First-principles data

AlCp adsorbed on Al-terminated D023-ZrAl3(110)
functional: rev-vdW-DF2
remark: this method missed its lab check
formation energy (against AlCp(g)): -1.79 eV
E_form (ref. Al(s), CH4(g), H2(g)): 4.93 eV

clean Ru(0001), C atom (bonded to 2 H and 2 C; one of 2 alike) of intact adsorbed (benzene)(1,3-cyclohexadiene)ruthenium, adsorption density 0.99 nm⁻²
functional: r²SCAN+rVV10
remark: partly dissociated, with a bond stretched by over 18%
Δz above the uppermost heavy atom of the adsorbate-free surface: 5.0 angstrom

glassy In2O3, In atom (bonded to 5 O at 2.06 to 2.25 Å), no defects, quench #5
functional: r²SCAN with semicore states
remark: such values missed their lab check, which had only other elements; a learned potential made the glass
nuclear quadrupole interaction constant C_Q(¹¹⁵In): 268 MHz

orthorhombic rhodium monosilicide (RhSi) (space group Pnma, #62), indium hopping between interstitial positions, lattice parameters b < a < c
functional: r²SCAN
Bader charge of In in the lowest-energy configuration: 0.72 e
local magnetic moment on In in the most stable configuration: 0 μ_B
defect relaxation volume in the ground state: 23.5 Å3
nearest indium-rhodium separation in the lowest-energy state: 2.58 angstrom
nearest indium-silicon separation in the lowest-energy state: 2.74 angstrom